compound; system; functional; remark; log10(θ) at adsorption-desorption equilibrium for the intact molecule, 250 °C, reactions ignored
amorphous SiO₂ film surface with an areal OH density of 4.1/nm²; "RuO4 adsorbed on a full inhibitor layer of methanesulfonic acid (bound by MeSO3H + OH* → CH3SO3* + H2O; 3.4 per nm²), less one molecule per cell,, 1.45 nm² supercell, gas pressure 10 Pa"; transition-state theory on r2SCAN+rVV10; "not checked against measurements; one patch of a glass that a learned potential made; the slab has a lower form; with estimated vibrations"; -6.3